Simulation summary

Within r²SCAN, NbCo<sub>2</sub>Al (P4/mmm, tetragonal) is found to have a lowest Γ-point phonon frequency excluding acoustic modes (imaginary reported as negative) of 168.0 cm^-1.
Within r²SCAN, InGaNAs (P3m1, trigonal) (+0.5% isotropic strain within the (11-20) plane) is found to have an ε<sub>zz</sub> (z normal to the (11-20) plane) of -0.369 %.
Within GGA-PBE, ScCdInO<sub>4</sub> (Imma, orthorhombic) (ε_[100] = -1.5%, uniaxial) is found to have a longest In bond length in the first coordination shell of 2.237 Å and an average transverse strain of 0.463 %.
Within HSE, Cs<sub>2</sub>SnPbCl<sub>6</sub> (P4/mmm, tetragonal) (biaxially strained by +2% in the (001) plane, cell otherwise fixed) is found to have a calculated energy gap of 1.9 eV.
Within GGA-PBEsol, Ba<sub>3</sub>SrTe<sub>4</sub> (Pm-3m, cubic) (ε_[110] = +1%, uniaxial) is found to have a calculated direct gap E<sub>g</sub>,dir of 1.466 eV.
Within rev-vdW-DF2, MnHfO2Br2 (Pmm2) is found to have a total magnetic moment per atom of 0.0 μ_B/atom.
Within GGA-PBE, NaLiSb<sub>2</sub>F<sub>12</sub> (R-3m, rhombohedral) is found to have a lattice parameter a of 5.752 Å, a cell parameter along the c axis of 28.97 Å, a density of 3.010 g/cc and a ⟨d<sub>NN</sub>⟩ of 1.951 Å.
Na (elemental sodium) (P6<sub>3</sub>/mmc, hexagonal) was studied in GGA-PBEsol (remark: doubtful), where its transverse wave speed c<sub>T</sub> in a polycrystalline solid equals 1.542 km s⁻¹ and its Debye temperature Θ<sub>D</sub> from the average sound velocity equals 155.9 K. Measurements on Na (P63/mmc) find a Debye temperature of 159 K (hcp, calorimetric). Measurements on Na (Im-3m) find a transverse speed of sound of 1620 m/s (at 12 MHz).